Computed values

| Compound | Symmetry | Case | measured | Functional | Remark | Result |
|---|---|---|---|---|---|---|
| LiMn3C | Pm-3m | - | - | AM05 | - | electronic DOS in a window of about ±0.2 eV centered on the Fermi energy 0.774 states/eV per atom; near-EF spin polarization 3.53 %; maximum site-projected spin moment 1.790 μ_B |
| Cu₂ErAs₂ | #164 | - | - | HSE06 | - | electronic DOS in a window of about ±0.2 eV centered on the Fermi energy 0.365 states/eV per atom; near-EF spin polarization 0.14 %; maximum site-projected spin moment 3.010 μ_B |
| BiAs₇S₁₂ | #6 | - | - | r2SCAN+D3(BJ) | - | volume 22 Å3/atom |
| IrTl2BiO8 | Cmmm | - | - | LDA | - | electronic DOS in a window of about ±0.4 eV centered on the Fermi energy 0.411 states/eV per atom |
| TiNi3SiGe | P-6m2 | - | - | mBEEF | - | electronic DOS in a window of about ±0.2 eV centered on the Fermi energy 0.646 states/eV per atom |
| FeZr₂Si₃ | #194 | - | - | GGA-PBEsol | - | mass per unit volume 6.237 g/cm3; average distance from each atom to its closest neighbor 2.550 angstrom; a-axis lattice constant 5.079 angstrom; cell length c 7.686 angstrom; average distance from the Si site to its 12 nearest neighbors 2.692 angstrom |
| C3I3P3 | R-3c | at 3 GPa | - | r2SCAN+D3(BJ) | - | hole effective mass (harmonic mean over directions) 0.936 m_e |
| NiPd₂CoSi₄ | #6 | - | - | MACE-MPA-0 (machine-learned potential) | - | volume 13 Å3/atom |
| CuNbS3 | P21/m | - | - | HSE06+D3(BJ) | doubtful: it includes the strain energy of another functional's geometry | E_form -0.8 eV per atom |
| Al₂Ba₂O₅ | #123 | at 20 GPa | - | vdW-DF2 | - | calculated minimum vertical band gap 1.362 eV |
| AlCo₄Ti₅ | #123 | -3% biaxial strain in the (110) plane, other dimensions held | - | r²SCAN | doubtful | magnetization M 0.4 μ_B/atom |
| ordered In₁.₂₅Al₀.₇₅NAs | #160 | on the lattice of Ga5Al3N4As4 | - | r²SCAN | - | electronic DOS in a window of about ±0.4 eV centered on the Fermi energy 0.072 states/eV per atom |
| BiPdHf | #189 | - | - | r²SCAN | - | E_form -0.2 eV per atom |
| Cu₃NS₄ | #121 | on the lattice of Cu3BS4 | - | LDA | - | electronic DOS in a window of about ±0.2 eV centered on the Fermi energy 0.340 states/eV per atom |
| Ga₂AgPd | #123 | - | - | r2SCAN+SOC | - | electronic DOS in a window of about ±0.2 eV centered on the Fermi energy 0.272 states/eV per atom |
| MnGaLi₂Se₄ | #10 | no spin | - | N12 | doubtful: it includes the strain energy of another functional's geometry | energy referenced to the solution from a ferromagnetic initial guess 614.2 meV per Mn atom |
| ordered Cd₀.₅Zn₀.₅O | #156 | - | - | GGA-PBEsol | - | volume 14 Å3/atom |
| SnSSe | #160 | - | - | HSE06+D3(BJ) | doubtful: it relaxed to a cell whose proportions differ from the given one's by over 8% | calculated minimum vertical band gap 0.725 eV |
| V3W5 | Im-3m | - | - | MS-B86bl | - | electronic DOS in a window of about ±0.2 eV centered on the Fermi energy 0.546 states/eV per atom |
| Sn₃GaIn₂Ag₂ | #21 | +1% biaxial strain in the (100) plane | - | HSE06 | doubtful: it relaxed to a cell whose proportions differ from the given one's by over 8% | electronic DOS in a window of about ±0.2 eV centered on the Fermi energy 0.338 states/eV per atom; E(ε) − E(0) 0.663 meV per atom; direction-averaged in-plane stress σip (positive for tension) 0.671 GPa |
| Fe2Ni9Sn | P4/mmm | - | - | GGA-PBEsol | - | mass per unit volume 9.353 g/cm3; average distance from each atom to its closest neighbor 2.460 angstrom; a-axis lattice constant 3.567 angstrom; cell length c 10.58 angstrom; average distance from the Sn site to its 12 nearest neighbors 2.590 angstrom |
| GaNaS₂ | #122 | - | - | LDA | - | calculated minimum vertical band gap 2.543 eV |
| NbSeS | P-3m1 | P-3m1 order with 38% unlike pairs | - | r2SCAN+D3(BJ) | - | mass per unit volume 5.492 g/cm3; average distance from each atom to its closest neighbor 2.514 angstrom; a-axis lattice constant 3.425 angstrom; cell length c 24.28 angstrom |
| Cr₃NbC₂N₂ | #12 | - | - | r2SCAN+rVV10 | - | calculated bandgap energy 0.0 eV |
| MgSbF5 | Immm | - | - | GGA-PBEsol | - | Hill-averaged shear modulus GH 31.78 GPa; VRH Young's modulus 83.84 GPa; VRH Poisson's ratio 0.319; polycrystalline longitudinal sound velocity 5.557 km/s; polycrystalline shear wave velocity 2.866 km/s; Debye temperature (elastic) 389.3 K |
| Pt₅Ni | #123 | - | - | LDA | doubtful: it includes the strain energy of another functional's geometry | E_form 0.0 eV per atom |
| Cs2KTiF6 | Fm-3m | -1.5% biaxial strain in the (111) plane | - | r²SCAN | - | magnetization M 0.1 μ_B/atom |
| LiNi₈ | #139 | - | - | r2SCAN+rVV10 | - | E_form 0.0 eV per atom |
| ordered MgSnS₁.₅Se₀.₅ | #166 | - | - | MS0 | - | volume 22 Å3/atom |
| RhIr₂CoY₂ | #12 | - | - | RPA@r2SCAN | - | E_form -0.7 eV per atom |
| arsenious oxide (As₂O₃) | #186 | at 12 GPa | As2O3 (monoclinic, P21/c) at ambient pressure: band gap = 4.0 eV | GGA-PBEsol | - | calculated minimum vertical band gap 1.405 eV |
| Y3Co2Sn3 | C2/m | -2.25% biaxial strain in the (001) plane, other dimensions held | - | MACE-MPA-0 (machine-learned potential) | - | E(ε) − E(0) 13.43 meV per atom; direction-averaged in-plane stress σip (positive for tension) -4.457 GPa |